crystal  symmetry  method  result
Ga2Se2Te  C2/m  BEEF-vdW  DOS within ~0.4 eV of E$_F$ 0.522 states/eV per atom
MgTi$_2$CSn  No. 123  DFT-PBEsol  DOS within ~0.4 eV of E$_F$ 0.724 states/eV per atom; highest zone-center phonon frequency of the computed cell 642.6 1/cm